Simulation summary

Crystal & System & Functional & Remark & Quadrupole coupling C_Q of ¹⁷O [MHz] \\
\hline
amorphous InGaZnO$_{4}$ cooled from the melt at 270 K/ps & O atom (bonded to 3 In; to 3 In and 1 Zn without the defect; 3.92 Å from the defect) at an O vacancy holding two H (charge 0; as two H on metals; the missing O was bonded to 1 In, 1 Ga and 2 Zn; nearest metals Ga at 1.9 Å, Zn at 2.1 Å, Zn at 3.1 Å, In at 3.3 Å and In at 3.4 Å) & HSE06 on r2SCAN geometries & such values missed their lab check; a learned potential made the glass; includes a lasting rearrangement of the glass & 4.96 \\